r2SCAN+rVV10 predicts that an inhibitor layer of butyltrihydroxysilane (bound by Si(nBu)(OH)3 → SiC4H11O3* + H*, opening a bond of the surface) on methylated amorphous SiO2 with 2.8 Si-CH3/nm² and 1.4 OH/nm² (model of SiOCH) (1.45 nm² of surface per supercell) (remark: this method missed its lab check on layers' densities and losses; one patch of a glass that a learned potential made; the slab may have a lower form) has a saturation coverage (until sites run out or further molecules gain over 0.5 eV less than the first) of 2.8 molecules per nm².

r2SCAN+rVV10 gives an inhibitor layer of butyl(dimethylamino)dimethylsilane (bound by SiMe2(nBu)(NMe2) + H* → SiC6H15* + C2H7N) on a-Al2O3 with an OH site density of 7.2 sites/nm² (1.11 nm² of surface per supercell) (remark: this method missed its lab check on layers' densities and losses; one patch of a glass that a learned potential made; the slab has a lower form) a saturation coverage (until sites run out or further molecules gain over 0.5 eV less than the first) of 2.7 molecules per nm².

rev-vdW-DF2//r2SCAN+rVV10 predicts that an inhibitor layer of diethyl sulfide (bound by Et2S → C4H9S* + ½ H2) on bare Cu(111) surface (1.48 nm² of surface per supercell) (remark: r2SCAN+rVV10 missed its lab check on layers' densities and losses; the full layer is unfavourable at 200 °C and 100 Pa) has a saturation coverage (until sites run out or further molecules gain over 0.5 eV less than the first) of 2.7 molecules per nm².

RPBE//r2SCAN+rVV10 gives an inhibitor layer of butylphosphonic acid (bound by BuPO3H2 → PC4H10O3* + ½ H2) on bare Mo(110) surface (1.54 nm² of surface per supercell) (remark: r2SCAN+rVV10 missed its lab check on layers' densities and losses) a saturation coverage (until sites run out or further molecules gain over 2.0 eV less than the first) of 4.6 molecules per nm².

optB88-vdW//r2SCAN+rVV10 predicts that an inhibitor layer of N,N-dimethylaniline (bound by PhNMe2 → C8H10N* + ½ H2) on bare Ru(0001) surface (1.57 nm² of surface per supercell) (remark: r2SCAN+rVV10 missed its lab check on layers' densities and losses) has a saturation coverage (until sites run out or further molecules gain over 2.0 eV less than the first) of 1.9 molecules per nm².

ωB97M-V//r2SCAN+rVV10 predicts that an inhibitor layer of (dimethylamino)trimethylsilane (bound by SiMe3(NMe2) + H* → SiC3H9* + C2H7N) on a-HfO2 with an OH site density of 6.7 sites/nm² (1.19 nm² of surface per supercell) (remark: r2SCAN+rVV10 missed its lab check on layers' densities and losses; one patch of a glass that a learned potential made; sensitive to the site) has a saturation coverage (until sites run out or further molecules gain over 0.5 eV less than the first) of 3.3 molecules per nm².

r2SCAN+rVV10 predicts that an inhibitor layer of 1-hexene (bound by BuCHCH2 → C6H11* + ½ H2) on bare W(110) surface (1.48 nm² of surface per supercell) (remark: this method missed its lab check on layers' densities and losses) has a saturation coverage (until sites run out or further molecules gain over 1.9 eV less than the first) of 3.4 molecules per nm².